Simulation summary

PbCdS₂ (lead cadmium sulfide) (No. 1), neutral missing Pb atom (v_Pb) (site 3 of 3), vs. pure elements, 24 atoms/cell by PET-OMat-S (machine-learned potential) => E_f 1.98 eV
Zr-Cu compound Zr₅Cu₃ (No. 123), neutral O interstitial defect (Oᵢ), supercell size: 32 atoms, chemical potential limit: Zr-rich by r²SCAN (remark: doubtful: a label or description may not fit the structure that was computed) => E_f -4.77 eV
SrAg₂GeS₄ (No. 23), substitutional Cu on the Ag site (Cu_Ag), on 1 of 8 sublattice sites by WC (remark: doubtful: it includes the strain energy of another functional's geometry) => substitution energy 0.00 eV
Cr-Co compound CrCo₃, (0001) slab, t ≈ 8 Å, outermost Co atoms replaced with Ir by GGA-PBEsol => vacuum work function 5.46 eV
CsHgInCl₆ (cesium mercury indium chloride) (No. 149), (112̄0)-oriented surface, d_slab = 10.1 Å by HSE => E_surf 0.08 J/m^2
ordered Sn₀.₂₅Ge₀.₅Si₀.₂₅Se₀.₂₅S₁.₇₅ (No. 1) by r²SCAN => atomic volume 25.4 Å³ per atom
Sr-Mg-Rh compound SrMgRh₄ (No. 216), neutral missing Rh atom (v_Rh), calculated in a cell of 24 atoms by r²SCAN+D3(BJ)-ATM => electronic density of states near the Fermi level (within about 0.4 eV) 0.907 states/eV per atom
ordered Sr₀.₅Ca₀.₅MoO₄ (No. 119), neutral native Sr interstitial (Srᵢ), calculated in a cell of 36 atoms by GGA-PBEsol => net μ_spin per cell 0.000 μ_B, largest local spin magnetic moment μ_spin 0.355 μ_B
Ti₆SnGePt (No. 174) by HISS => electronic density of states near the Fermi level (within about 0.4 eV) 0.629 states/eV per atom, excess enthalpy over a mechanical mixture of P6̄2m Ti₆Ge₂Pt and P6̄2m Ti₆Sn₂Pt -8.217 meV/atom
FeNiB (iron nickel boride) (No. 62), substitutional Ga on the B site (Ga_B), 25% Ga substitution by rev-vdW-DF2 => electronic density of states near the Fermi level (within about 0.4 eV) 0.696 states/eV per atom, near-EF spin polarization -43.83 %, net μ_spin per cell 9.31 μ_B, largest local spin magnetic moment μ_spin 2.329 μ_B
Mg-Sc-Pd compound Mg₂Sc₃Pd₃ (No. 193) by rev-vdW-DF2 => electronic density of states near the Fermi level (within about 0.4 eV) 0.757 states/eV per atom
(100) Cs₂PbCl₂Br₂ surface (No. 139), d_slab = 8.4 Å by r²SCAN+SOC => calculated lowest direct bandgap 2.459 eV